DFT results

PtNi2Si4 in R-3m, (11-20) surface, 9.2 Å film by SCAN+rVV10 (remark: doubtful) => mean density of states in a window of roughly ±0.2 eV centred on EF 0.259 states/eV per atom
(010)-oriented CdZn₄S₂Te₃ surface in Cm, 8.3-Å-thick slab by WC => electron affinity 3.49 eV
MgAl₂GeO₆ in C2/c, gold atom occupying a magnesium lattice site, substitution level 1/4 by TM => total spin moment per cell 1 Bohr magnetons, maximum site-projected spin moment 0.510 Bohr magnetons
Mg₁₄MnGa in P-6m2, neutral magnesium vacancy (next to 10 Mg and 2 Mn), supercell of 48 atoms by rMS-RPBEl (remark: doubtful) => total spin moment per cell 12.43 Bohr magnetons
PdSe₂ in Pa-3, lithium atom occupying a palladium lattice site, substitution level 1/8 by r2SCAN meta-GGA => substitutional energy -1.47 eV
Y₄Ga₂O in I4/mmm by DFT (PBEsol) => stiffness matrix element C33 125.7 GPa, stiffness matrix element C44 32.94 GPa, Poisson's ratio (Hill) 0.255, polycrystalline longitudinal elastic wave velocity vl 5.074 km/s, transverse sound velocity vt of the polycrystalline aggregate 2.911 km/s, θD^el 341.9 K
NiTa2O6 in P42/mnm, Mn substituting for Ta, 1 in 8 by DFT (PBEsol) (remark: doubtful) => total spin moment per cell 10.01 Bohr magnetons
CuTeSe in P2₁3, phosphorus atom occupying a selenium lattice site, 25% P doping by HSE06 hybrid DFT => mean density of states in a window of roughly ±0.4 eV centred on EF 0.508 states/eV per atom
V₄CrMn₃ in P4/mmm by GAM => mean density of states in a window of roughly ±0.2 eV centred on EF 0.631 states/eV per atom
Li₂TlAsS₄ in I-42m by DFT-LDA => K0 37 GPa
Hf₂TaSe₃Te₃ in P3m1, neutral tantalum-on-hafnium antisite defect (next to 6 Te), 36-atom supercell, referenced to the pure elements by r2SCAN+D3(BJ) => defect formation energy 1.60 eV
(100)-oriented Au₄In surface in I4/m, 13.2-Å-thick slab by DFT-LDA => mean density of states in a window of roughly ±0.2 eV centred on EF 0.276 states/eV per atom